Computed values

| compound | symmetry | functional | shear modulus [GPa] | Young's modulus [GPa] | Poisson ratio | density [g/cm³] | hydrostatic bulk modulus [GPa] | universal anisotropy index |
|---|---|---|---|---|---|---|---|---|
| Mg8IrIn2 | No. 71 | r2SCAN | 26.8 | 68.1 | 0.27 | 4.43 | 49.4 | 1.5 |